{"formula": "aqueous cleavage of the Si-O bond of SiF3-OB(OH)3⁻ (a cluster model of borosilicate glass) by acid hydrolysis with H3O⁺", "case": "1 M etchant, 3 more waters treated explicitly, associative channel", "xc": "r2SCAN-D4/SMD//B3LYP-D4", "remark": "this method missed its lab check", "G_rel of the 3rd intermediate (adduct, T = 25 °C, zero at isolated reactants) [kJ/mol]": -3.5, "relative Gibbs energy of TS4 (Si-O bond breaking, 25 °C, separated reactants set to zero) [kJ/mol]": 7.3, "product-complex free energy at 25 °C, referenced to the free reactants [kJ/mol]": -4.5}